Computed values

## amorphous indium-gallium oxide (1:1 In:Ga), Ga atom (neighbours O at 1.82, 1.83, 1.86 and 1.87 Å; nearest metal Ga at 3.16 Å; 3.92 Å from the defect) at an O vacancy holding one H (charge 0; as H on metal; the missing O was bonded to 3 In and 1 Ga; nearest metals Ga at 1.7 Å, In at 2.2 Å, In at 2.7 Å, In at 2.8 Å and Ga at 3.5 Å)
LAK on r²SCAN geometries results
remark: not checked against measurements; a learned potential made the glass; the isotropic part lacks core polarization; this form is never the stable one in HSE06
a_iso for ⁶⁹Ga: 100 MHz
⁶⁹Ga principal HFCC (smallest in magnitude): 95.0 MHz
⁶⁹Ga hyperfine principal value (intermediate in magnitude): 96.0 MHz
largest-magnitude principal value of the ⁶⁹Ga hyperfine tensor: 110 MHz